First-principles data

## Y5Si3H in P6_3/mcm, cell and coordinates from the r²SCAN meta-GGA
LAK results
remark: a lower, magnetic state may exist
average Fermi velocity: 2.97 ×10⁵ m/s